Calculated properties

cubic cobalt aluminide [Pm-3m], Ar bound to the Co vacancy; RPBE on rescaled r²SCAN geometries (remark: not checked against measurements; run without spin, though r2SCAN would give the crystal moments; the small cell strains the interstitial, raising its energy); log10 of the vacancy-to-host-atom ratio at which half of the argon is trapped at 100 °C: -67.4; log10 of the vacancy-to-host-atom ratio at which half of the argon is trapped at 400 °C: -37.3; log10 of the vacancy-to-host-atom ratio at which half of the argon is trapped at 800 °C: -23.4
tetragonal titanium aluminide [P4/mmm], Ar bound to the Ti vacancy; r²SCAN+rVV10 on rescaled r²SCAN geometries (remark: not checked against measurements; run without spin, though r2SCAN would give the crystal moments); log10 of the vacancy-to-host-atom ratio at which half of the argon is trapped at 100 °C: -58.3; log10 of the vacancy-to-host-atom ratio at which half of the argon is trapped at 400 °C: -32.8; log10 of the vacancy-to-host-atom ratio at which half of the argon is trapped at 800 °C: -20.9